First-principles data

formula & method & remark & result \\
\hline
C49 HfGe$_{2}$(001)/orthorhombic Ag$_{3}$Sn(001) interface & r²SCAN+rVV10 & - & work of separation 1.59 J/m2; shortest film–substrate distance 2.67 Å; work function difference (HfGe$_{2}$ minus Ag$_{3}$Sn) -0.03 eV \\
P63/mmc Na3Sb(10-11) on R-3m Ba3P2O8(01-15) & r²SCAN+rVV10 & - & work of separation 0.77 J/m2; shortest film–substrate distance 2.19 Å; interface dipole potential step ΔV -0.50 eV \\
cubic GaP(110)/cubic Y$_{2}$O$_{3}$(110) interface & r²SCAN+rVV10 & - & work of separation 1.54 J/m2; shortest film–substrate distance 1.91 Å; interface dipole potential step ΔV 2.78 eV \\
R-3m CaCN2(01-12) on P42/mnm ZnF2(110) & r²SCAN+rVV10 & - & work of separation 0.66 J/m2; shortest film–substrate distance 1.98 Å; interface dipole potential step ΔV -0.81 eV \\
monoclinic SrBi$_{2}$O$_{4}$(100)/orthorhombic ScAlN$_{2}$(110) [wurtzite (10-10)] interface & r²SCAN+rVV10 & - & work of separation 1.03 J/m2; shortest film–substrate distance 1.87 Å; interface dipole potential step ΔV -0.75 eV \\
hexagonal Ti$_{2}$AlC(0001)/tetragonal MoO$_{2}$(101) interface & r²SCAN+rVV10 & - & work of separation 4.14 J/m2; shortest film–substrate distance 1.93 Å \\
tetragonal Ti$_{5}$Te$_{4}$(100)/orthorhombic BaZnF$_{4}$(010) interface & r²SCAN+rVV10 & this method failed a lab check: work of separation & work of separation 0.27 J/m2 \\
C2/m Al2O3(100) on Pca21 Bi2MoO6(110) & r²SCAN+rVV10 & - & work of separation 0.60 J/m2; shortest film–substrate distance 1.92 Å; interface dipole potential step ΔV 0.62 eV \\